Calculated properties

With r²SCAN, we obtain for orthorhombic PbAlO$_4$B [Pbcn, No. 60] a m$_e$* (DOS) of 0.71 m₀, a CB effective density of states at 300 K of 1.5e+19 per cm³, a ΔE to next CB of 0.44 eV, a hole effective mass m$_h$* of 1.3 m₀, an effective hole mass for density of states calculations of 1.4 m₀ and a valence band effective density of states N$_v$ at 300 K of 4.2e+19 per cm³.
With r2SCAN+U, we obtain for monoclinic TiGa$_2$F$_8$ [C2/m, No. 12] a m$_e$* (DOS) of 20 m₀, a CB effective density of states at 300 K of 2.3e+21 per cm³, a ΔE to next CB of 0.00 eV, a hole effective mass m$_h$* of 1.5 m₀, an effective hole mass for density of states calculations of 2.6 m₀ and a valence band effective density of states N$_v$ at 300 K of 1.1e+20 per cm³.
Calculations on monoclinic K$_2$YCO$_7$P [P2$_1$/m, No. 11] with r²SCAN yield a m$_e$* (DOS) of 0.61 m₀, a CB effective density of states at 300 K of 1.2e+19 per cm³, a ΔE to next CB of 0.92 eV, an effective hole mass for density of states calculations of 20 m₀, a valence band effective density of states N$_v$ at 300 K of 2.3e+21 per cm³ and a valence-band separation E$_{v1}$ − E$_{v2}$ of 0.00 eV.
Calculations on tetragonal ScGdLi$_2$F$_8$ [I-4, No. 82] with r²SCAN yield a m$_e$* (DOS) of 29 m₀, a CB effective density of states at 300 K of 4e+21 per cm³, a CB1–CB2 separation within the CBM spin channel of 0.00 eV, an exchange splitting between the conduction band minima of the two spin channels of 0.23 eV, a hole effective mass m$_h$* of 17 m₀ and an effective hole mass for density of states calculations of 14 m₀.
Calculations on monoclinic VTiCrS$_4$ [Cm, No. 8] with r²SCAN yield a m$_e$* (DOS) of 3.4 m₀, a CB effective density of states at 300 K of 1.6e+20 per cm³, a CB1–CB2 separation within the CBM spin channel of 0.13 eV, a hole effective mass m$_h$* of 1.8 m₀, an effective hole mass for density of states calculations of 2.9 m₀ and a valence band effective density of states N$_v$ at 300 K of 1.2e+20 per cm³.
With r2SCAN+rVV10, we obtain for RbNaCd2Br6 [R3] a m$_e$* (DOS) of 0.33 m₀, a CB effective density of states at 300 K of 4.8e+18 per cm³, a ΔE to next CB of 3.10 eV, a hole effective mass m$_h$* of 1.6 m₀, an effective hole mass for density of states calculations of 5.6 m₀ and a valence band effective density of states N$_v$ at 300 K of 3.3e+20 per cm³.
With r2SCAN+U+rVV10, we obtain for triclinic FeSeCl$_7$ [P1, No. 1] a m$_e$* (DOS) of 9.0 m₀, a CB effective density of states at 300 K of 6.7e+20 per cm³, a CB1–CB2 separation within the CBM spin channel of 0.01 eV, an exchange splitting between the conduction band minima of the two spin channels of 0.02 eV, a hole effective mass m$_h$* of 8.3 m₀ and an effective hole mass for density of states calculations of 7.2 m₀.
With r²SCAN, we obtain for CsWAsO₆ [Ima2] a m$_e$* (DOS) of 1.4 m₀, a CB effective density of states at 300 K of 4.1e+19 per cm³, a ΔE to next CB of 0.71 eV, a hole effective mass m$_h$* of 2.8 m₀, an effective hole mass for density of states calculations of 3.0 m₀ and a valence band effective density of states N$_v$ at 300 K of 1.3e+20 per cm³.
Calculations on KLiAg₂Cl₄ [I222, no. 23] with r2SCAN+rVV10 yield a m$_e$* (DOS) of 0.48 m₀, a CB effective density of states at 300 K of 8.2e+18 per cm³, a ΔE to next CB of 2.65 eV, a hole effective mass m$_h$* of 0.93 m₀, an effective hole mass for density of states calculations of 0.98 m₀ and a valence band effective density of states N$_v$ at 300 K of 2.4e+19 per cm³.
Calculations on orthorhombic C$_3$H$_{10}$CdCl$_2$O$_2$S [Pna2$_1$, No. 33] with r2SCAN+rVV10 yield a m$_e$* (DOS) of 1.2 m₀, a CB effective density of states at 300 K of 3.5e+19 per cm³, a ΔE to next CB of 0.00 eV, a hole effective mass m$_h$* of 9.5 m₀, an effective hole mass for density of states calculations of 10 m₀ and a valence band effective density of states N$_v$ at 300 K of 7.9e+20 per cm³.
With r²SCAN, we obtain for trigonal TcMgF$_6$ [P-31c, No. 163] a m$_e$* (DOS) of 30 m₀, a CB effective density of states at 300 K of 4.1e+21 per cm³, a CB1–CB2 separation within the CBM spin channel of 0.00 eV, a hole effective mass m$_h$* of 50 m₀, an effective hole mass for density of states calculations of 35 m₀ and a valence band effective density of states N$_v$ at 300 K of 5.1e+21 per cm³.
With r2SCAN+U+rVV10, we obtain for CeMn₂I₈ [C2/m] a m$_e$* (DOS) of 21 m₀, a CB effective density of states at 300 K of 2.4e+21 per cm³, a CB1–CB2 separation within the CBM spin channel of 0.05 eV, a hole effective mass m$_h$* of 3.2 m₀, an effective hole mass for density of states calculations of 3.7 m₀ and a valence band effective density of states N$_v$ at 300 K of 1.8e+20 per cm³.
Calculations on CaZrN2 [R-3m] with r²SCAN yield a m$_e$* (DOS) of 0.86 m₀, a CB effective density of states at 300 K of 2e+19 per cm³, a ΔE to next CB of 4.22 eV, a hole effective mass m$_h$* of 0.52 m₀, an effective hole mass for density of states calculations of 0.89 m₀ and a valence band effective density of states N$_v$ at 300 K of 2.1e+19 per cm³.
Calculations on monoclinic CrPbTeO$_6$ [C2, No. 5] with r²SCAN yield a m$_e$* (DOS) of 9.2 m₀, a CB effective density of states at 300 K of 7e+20 per cm³, a CB1–CB2 separation within the CBM spin channel of 1.37 eV, a hole effective mass m$_h$* of 4.0 m₀, an effective hole mass for density of states calculations of 5.2 m₀ and a valence band effective density of states N$_v$ at 300 K of 3e+20 per cm³.
With r²SCAN, we obtain for Cs2C2 [P-62m] a m$_e$* (DOS) of 0.77 m₀, a CB effective density of states at 300 K of 1.7e+19 per cm³, a ΔE to next CB of 0.00 eV, a hole effective mass m$_h$* of 2.5 m₀, an effective hole mass for density of states calculations of 3.0 m₀ and a valence band effective density of states N$_v$ at 300 K of 1.3e+20 per cm³.
Calculations on orthorhombic TiRb$_2$SeS$_2$ [Cmcm, No. 63] with r2SCAN+rVV10 yield a m$_e$* (DOS) of 3.1 m₀, a CB effective density of states at 300 K of 1.4e+20 per cm³, a ΔE to next CB of 0.66 eV, a hole effective mass m$_h$* of 0.80 m₀, an effective hole mass for density of states calculations of 1.5 m₀ and a valence band effective density of states N$_v$ at 300 K of 4.5e+19 per cm³.